DFT results

The band of the skeletal bend at Hf bonded to three Cl and two O (mixed with the torsion of OH bonded to Si; Hf-O stretch of OH bonded to two Hf; one mode per cell) at the reacting site after the step Hf-O-H* + HfCl4 → Hf-O-HfCl3* + HCl (earlier: HfCl4 binds at O-H and loses Cl as HCl, then H2O replaces the grafted group's Cl with OH, releasing HCl (three times)) on Q³ α-cristobalite SiO2(101) surface (4.9 SiOH nm⁻²) (1.6 nm² cell) was studied in r²SCAN+rVV10 (remark: not checked against measurements; the product may have lower forms), where its infrared intensity (per cell, field normal to the surface) equals 0.7 km/mol. Within DFT (PBEsol), the band of the symmetric C-H stretch of CH2 bonded to C and N (the higher in wavenumber of 2 such; one mode per cell) at the reacting site after the step Hf(NEtMe)4 → Hf(NEtMe)3* + NEtMe* on Si(100)-p(2×2) (clean, buckled dimers) (1.2 nm² cell) (remark: not checked against measurements; the product may have lower forms) is found to have an infrared intensity (per cell, field normal to the surface) of 1.1 km/mol.